At the HSE12s+SOC level, orthorhombic W<sub>8</sub>Nb<sub>3</sub>Ta<sub>5</sub> (Cmm2) shows a density of states N(E) averaged over approximately E<sub>F</sub> ± 0.4 eV of 0.712 states/eV per atom.

According to DFT-PBEsol, a (11-20)-oriented rhombohedral BaNa<sub>4</sub>As<sub>2</sub> surface (R-3m) (12.5 Å thick film) has a calculated electronic band gap of 0.38 eV.

According to BEEF-vdW, the (101) surface of Rh4Pt5Zn (P4/mmm) (8.1 Å film) has a density of states N(E) averaged over approximately E<sub>F</sub> ± 0.2 eV of 1.589 states/eV per atom.

According to vdW-DF2, a 2D slab of monoclinic zinc molybdenum oxide (C2/c) (1-layer) has an IP of 8.11 eV.

At the DFT-HSE06 level, monoclinic Ni<sub>7</sub>Pt<sub>2</sub>Co<sub>2</sub> (C2/m) (remark: doubtful: it includes the strain energy of another functional's geometry) shows a formation enthalpy of -0.16 eV per atom.

At the DFT-PBEsol level, a tungsten atom occupying a vanadium lattice site (W<sub>V</sub>) in tetragonal AlPd<sub>9</sub>V<sub>2</sub> (P4/mmm) (substitution level 1/8) shows a density of states N(E) averaged over approximately E<sub>F</sub> ± 0.4 eV of 0.765 states/eV per atom, a spin polarization near E<sub>F</sub> of 55.61 %, a net μ<sub>spin</sub> per cell of 6.21 μ_B and a largest atomic spin magnetic moment of 1.077 μ_B.

According to DFT (LDA), triclinic TaHf<sub>4</sub>SSe<sub>9</sub> (P1) has a density of states N(E) averaged over approximately E<sub>F</sub> ± 0.4 eV of 0.276 states/eV per atom.

At the DFT-PBEsol level, an iridium atom occupying a platinum lattice site (Ir<sub>Pt</sub>) in orthorhombic AgPtF<sub>4</sub> (Fmmm) (substitution level 1/4) shows a cell parameter a of 7.993 Å, a cell length b of 8.126 Å, a cell parameter along the c axis of 10.53 Å, an average nearest-neighbor distance at the 4-coordinate dopant site of 1.901 Å and an atomic volume change ΔΩ/Ω<sub>0</sub> of 1.395 %.

According to DFT-PBEsol, a (100)-oriented monoclinic VZn<sub>2</sub>O<sub>4</sub> surface (C2/m) (15.2 Å thick film) has a density of states N(E) averaged over approximately E<sub>F</sub> ± 0.2 eV of 0.373 states/eV per atom, a spin polarization near E<sub>F</sub> of 100 % and a largest atomic spin magnetic moment of 0.887 μ_B.

According to HISS, Zr substituting for La in SrLaY2Co (P2/m) (1 in 6) has a density of states N(E) averaged over approximately E<sub>F</sub> ± 0.4 eV of 0.840 states/eV per atom.

At the DFT-r2SCAN level, a (100)-oriented tetragonal Ni<sub>2</sub>HfSi<sub>2</sub> surface (P4/nmm) (7.4 Å thick film) shows an E<sub>surf</sub> of 2.17 J/m2.

According to DFT-HSE06, a chlorine atom occupying a tellurium lattice site (Cl<sub>Te</sub>) (next to 6 Te) in tetragonal PbTe<sub>3</sub> (P4/nmm) (substitution level 1/24) has a density of states N(E) averaged over approximately E<sub>F</sub> ± 0.4 eV of 0.372 states/eV per atom.

According to DFT-PBEsol, a cadmium atom occupying a gallium lattice site (Cd<sub>Ga</sub>) (3-fold site) in hexagonal Ga<sub>5</sub>InSr<sub>3</sub>Ba<sub>2</sub> (P-6m2) (substitution level 1/20) has a substitution energy of 0.45 eV.

According to M08-HX, K3NO3 (I4cm) has a calculated energy of the lowest unoccupied state relative to the highest occupied state of 4.426 eV.

At the DFT-PBEsol level, a (100)-oriented orthorhombic NiHfGe surface (Pnma) (12.9 Å thick film) shows a density of states N(E) averaged over approximately E<sub>F</sub> ± 0.2 eV of 0.470 states/eV per atom.

According to DFT-HSE06, a neutral Ir vacancy (next to 10 Ir and 2 V) in VIr8 (I4/mmm) (27-atom cell) has a density of states N(E) averaged over approximately E<sub>F</sub> ± 0.4 eV of 0.734 states/eV per atom.

At the DFT-PBEsol level, a (100)-oriented tetragonal CuUBa<sub>2</sub>O<sub>6</sub> surface (I4/m) (5.7 Å thick film) (remark: doubtful: the result may have an error that comes from the set-up or the analysis) shows a largest atomic spin magnetic moment of 0.446 μ_B.

According to DFT-HSE06, a neutral missing antimony atom (v<sub>Sb</sub>) (site 2 of 3) in trigonal Al<sub>4</sub>AsSb<sub>3</sub> (P3m1) (simulation box of 72 atoms) (remark: doubtful) has a calculated widest DOS gap near the Fermi level E<sub>F</sub> of 0.536 eV and a net μ<sub>spin</sub> per cell of 1 μ_B.

At the DFT-PBEsol level, SrWGaO5 (C2/c) shows a volume of 13.3 Å³ per atom.

At the DFT-HSE06 level, a neutral S vacancy in Sc8InS4 (I4/m) (26-atom cell, from the pure elements) (remark: doubtful: it includes the strain energy of another functional's geometry) shows a formation energy of 4.35 eV.

At the rigid-ion Morse (force field) level, monoclinic Mg<sub>2</sub>GeSiO<sub>6</sub> (P2<sub>1</sub>/c) shows a lowest q = 0 optical phonon frequency ν<sub>opt</sub> (minus sign if imaginary) of 150.7 cm⁻¹.

At the MEAM (force field) level, a (0001)-oriented hexagonal Cu<sub>3</sub>Pt surface (P6<sub>3</sub>/mmc) (10.6 Å thick film) shows an E<sub>surf</sub> of 1.38 J/m2.

According to SOGGA, a silicon atom occupying a boron lattice site (Si<sub>B</sub>) (site 2 of 2) in rhombohedral Ga<sub>2</sub>InB<sub>2</sub>As<sub>5</sub> (R3m) (substitution level 1/8) (remark: doubtful: it includes the strain energy of another functional's geometry) has a substitution energy of -0.64 eV.

According to DFT-r2SCAN, monoclinic IrCo<sub>2</sub>Mn<sub>3</sub>Si<sub>6</sub> (C2/m) has a volume of 10.9 Å³ per atom.